| crystal | case | functional | remark | net Si growth per cycle (400 °C) [atoms/nm²] | net Ti growth per cycle (400 °C) [atoms/nm²] |
|---|---|---|---|---|---|
| thermal ALD of TiSi2 on Si/Ti-terminated C54-TiSi2(131) (axes a < b < c) from Ti(N(CH3)2)3Cp, then SiH4, then H2 | doses: 10 Pa for 2 s then 100 Pa for 10 s then 100 Pa for 10 s, with 5 s purges | a mean-field microkinetic model on optB88-vdW//rev-vdW-DF2 (worse than guessing on published processes) | this model missed its lab check; the precursor already loosens a ligand as it lands; the model has no sink for the precursor's carbon, so any that stays limits growth; saturation is unsure, as dense layers rebuild the surface; self-limited growth, with solid Si3N4 favoured; not yet steady | 0.68 | 0.34 |